First-principles data

formula	space group	functional	remark	formation energy [eV atom⁻¹]
HfWCN	P3m1	DFT-PBEsol	-	-0.73
In2Ga2P3As	Cm	r2SCAN+D3(BJ)	doubtful: it includes the strain energy of another functional's geometry	-0.40
Sr4SeS3	Pm-3m	DFT-PBE	-	-2.12
InAl2P2As	Imm2	PET-OMat-S (machine-learned potential)	-	-0.46